Ni3Cu [Pm-3m]; r2SCAN; shear elastic modulus 88.1 GPa; Young's modulus 231 GPa; Poisson's ratio (μ) 0.31; D_calc 9.30 g/cm³; bulk modulus B 206 GPa; universal anisotropic index 1.3
Rb2LaReN4 [I-4]; r2SCAN + spin-orbit coupling; magnitude of the valence-band spin splitting 54 meV; conduction-band spin splitting 0.00 meV; spin-splitting coefficient αCB 0.11 eV Å
SrRuZn2Ga [P4/mmm]; r2SCAN; Sr 4d projected DOS at the Fermi level (states/eV per Sr atom) 0.32; Ru 4d projected DOS at the Fermi level (states/eV per Ru atom) 0.40; Zn 3d projected DOS at the Fermi level (states/eV per Zn atom) 0.011; Ga 4s projected DOS at the Fermi level (states/eV per Ga atom) 0.018; Ga 4p projected DOS at the Fermi level (states/eV per Ga atom) 0.45
K3ScPu2S6 [C2/m]; r2SCAN+rVV10 shifted to the HSE06 gap; n(589 nm, E ⊥ ab) 2.12; refractive index n along [100] at λ = 589 nm 2.41; refractive index along the b axis at 589 nm 2.45